We ran DFT-r2SCAN on ScSbSe [No. 129] and found that its formation energy is -1.25 eV per atom.

We ran MACE-MPA-0 (machine-learned potential) on CsGaH4 [No. 216] and found that its formation energy is -0.30 eV per atom.

We ran DFT-PBEsol on RuPt2Au [No. 123] and found that its formation energy is 0.04 eV per atom.

When MnRh2Sn [No. 139] is calculated with DFT-r2SCAN, the formation energy is -0.59 eV per atom.

When KFePb2O6 [No. 146] is calculated with r²SCAN+rVV10 (remark: not the ground state), the formation energy is -1.27 eV per atom.

When Zr4GaO2S [No. 187] is calculated with DFT-HSE06, the formation energy is -1.73 eV per atom.

When Mg2Zr2Zn [I4/mmm] is calculated with rMS-RPBEl, the formation energy is -0.10 eV per atom.

We ran SevenNet-l3i5 (machine-learned potential) on ZrNbTiN3 [No. 164] and found that its formation energy is -1.46 eV per atom.

We ran PET-OMAD-S (machine-learned potential) on Pb6S5 [C2/m] and found that its formation energy is -0.42 eV per atom.

When TaV2Ru [No. 216] is calculated with DFT-PBEsol, the formation energy is -0.24 eV per atom.

When TiRh2Zn [No. 225] is calculated with revTPSS, the formation energy is -0.79 eV per atom.

When CaPdN [P42/mmc] is calculated with DFT-r2SCAN, the formation energy is -0.63 eV per atom.